Computed values

formula & system & theory & remark & result \\
\hline
unsupported MgO(100) film (NaCl structure, Fm-3m, 7 cation layers) & 3×3, bare, 1 Be for Mg per cell (79 Å²), dopants in the cation layer just beneath the outermost one & LDA on r2SCAN+rVV10 geometries & not checked against measurements & solution energy (taking up wurtzite BeO and giving off rock-salt MgO) 1.641 eV per Be; vacuum-level offset of the doped film minus that of the undoped film (dopant-side face relative to the opposite face) -0.29 eV \\
6-cation-layer free-standing (10-10) slab of hexagonal wurtzite ZnO (P63mc) & bare 2×1 supercell of 34 Å² with 1 Be substituting for Zn, dopants in the surface cation layer & one-shot HSE06 on r2SCAN+rVV10 orbitals and geometries & not checked against measurements & solution energy (taking up wurtzite BeO and giving off wurtzite ZnO) 0.132 eV per Be \\